{"compound": "Ta4AlGe", "space_group": "I422", "system": "(100) facet, 6.2-Å-thick slab", "method": "PBEsol", "calculated band gap [eV]": 0.0}
{"compound": "Rb2AgCl7", "space_group": "C2/m", "method": "HSE06", "energy of formation [eV per atom]": -1.0}
{"compound": "NbIr", "space_group": "P4/mmm", "system": "Ge-on-Ir substitution, 1 out of 16", "method": "PBEsol", "density of states within about 0.4 eV of the Fermi level [states/eV per atom]": 0.767}
{"compound": "Pd2In3", "space_group": "P-3m1", "system": "Fe substituting for Pd, 1 in 12", "method": "MACE-MPA-0 (machine-learned potential)", "substitution energy [eV]": 1.8}